Calculated properties

Formula  Symmetry  Case  measured  Theory  Remark  Result
HgSSeZn  Pmm2  aluminum-on-mercury substitution, 1/8 substitution  -  r2SCAN  -  lattice constant a 4.043 Å; lattice constant b 4.101 Å; lattice constant c 5.827 Å; mean distance from the doped site to its 4 nearest neighbours 2.360 Å; change in volume per atom -0.467 %
N6Ti5V (100) surface  C2/m  18.8 Å slab  -  PET-OMat-S (machine-learned potential)  -  surface energy 0.97 J/m²
In2NP  P3m1  (11-20) surface, 7.8 Å film  -  PBE  -  mean distance to the nearest neighbour 2.231 Å; distance between the film's outermost nuclei 6.950 Å; shortest distance between two atoms 2.086 Å
HfPb2S6Zr  Pmc2_1  -  -  LDA  -  density 6.572 g/cm³; mean distance to the nearest neighbour 2.545 Å; lattice constant a 3.701 Å; lattice constant b 13.60 Å; lattice constant c 8.798 Å; mean distance from Zr to its 6 nearest neighbours 2.532 Å
HfO10Sc2Y2Zr  Cm  -  -  PBE  -  volume 14.7 Å³ per atom
TaTi3Si4  Pmmm  -  -  PBE  -  lattice constant a 3.595 Å; lattice constant b 4.407 Å; lattice constant c 7.569 Å
wurtzite GaN  P63mc  neutral H interstitial, 36-atom cell  -  PBEsol  -  largest shift of a host atom 0.465 Å
wurtzite magnesium oxide (11-20) surface  -  5.0 Å slab  MgO (Fm-3m): mean surface energy 1.2 J/m² (approximate experimental value)  rigid-ion Morse (force field)  -  surface energy 1.28 J/m²
RbKTiCl6  F-43m  Sn substituting for Ti, 1 in 4  -  HSE03  -  calculated widest gap near the Fermi level 3.209 eV; calculated gap between filled and empty levels 3.209 eV
baddeleyite-type hafnium oxide  -  niobium-on-hafnium substitution, doped with 25% niobium  -  PBE  -  lattice constant a 5.121 Å; lattice constant b 5.166 Å; lattice constant c 5.328 Å; mean distance from the doped site to its 7 nearest neighbours 2.136 Å; change in volume per atom -0.974 %
GeHfO8SiSn  Cm  -  -  PBEsol  doubtful: it includes the strain energy of another functional's geometry  energy of mixing from HfSnGe2O8 and HfSnSi2O8 in the Cm structure 4.478 meV/atom
Li2O (lithium oxide)  Fm-3m  (111) facet, 15.9 Å slab  -  r2SCAN  -  ionization potential 4.14 eV
LuO8ScTa2  Cm  -  -  r2SCAN  -  density 6.862 g/cm³; mean distance to the nearest neighbour 1.952 Å; lattice constant a 13.14 Å; lattice constant b 3.932 Å; lattice constant c 6.946 Å; β of the conventional cell 106.9 °
AlInPSb (11-20) surface  R3m  6.4 Å slab  -  PBEsol  -  surface energy 0.66 J/m²
TiZrC2  P4/mmm  (110) surface, 15.9 Å film  -  PBE  -  density of states within about 0.2 eV of the Fermi level 0.163 states/eV per atom
PbSn4  I-4m2  -  -  PBE  doubtful: it includes the strain energy of another functional's geometry  formation energy 0.08 eV per atom